Computed values

monoclinic InGaAl2O6 (No. 6), superlattice with a 2 + 2 repeat by SevenNet-0 (machine-learned potential) => bulk modulus B 145 GPa
tetragonal Eu4SeSTe2 (No. 123), superlattice with a 1 + 1 repeat by PET-OMat-S (machine-learned potential) => bulk modulus B 37 GPa
KGeSb (P63mc) by r2SCAN => bulk modulus B 29 GPa
monoclinic SnGe3Se2S2 (No. 6), superlattice with a 1 + 1 repeat by PET-OMat-S (machine-learned potential) => bulk modulus B 34 GPa